Computed values

orthorhombic MoN4Zn3 (No. 31) / rev-vdW-DF2 / E_form -0.3 eV per atom
tetragonal Si2Sn (No. 141) / PBE (remark: doubtful: it includes the strain energy of another functional's geometry) / E_form 0.3 eV per atom
monoclinic molybdenum diarsenide (MoAs2) (No. 12) / PBE (remark: doubtful: it includes the strain energy of another functional's geometry) / E_form -0.2 eV per atom
monoclinic HfS4V (No. 10), free-standing 2D crystal, 1-layer slab / r²SCAN+rVV10 (remark: doubtful: it includes the strain energy of another functional's geometry) / E_form -1.4 eV per atom
Mg2ZnCd5O8 (Cm) / r²SCAN+rVV10 (remark: doubtful: it includes the strain energy of another functional's geometry) / E_form -1.7 eV per atom
triclinic Al2As5In4P (No. 1) / MS2 (remark: doubtful: it includes the strain energy of another functional's geometry) / E_form -0.3 eV per atom
orthorhombic Br2F2LiSb (No. 31) / LDA (remark: doubtful: it includes the strain energy of another functional's geometry) / E_form -1.9 eV per atom
rhombohedral GST124 (GeSb2Te4) (No. 160), free-standing 2D crystal, 1-layer slab / rev-vdW-DF2 / E_form -0.1 eV per atom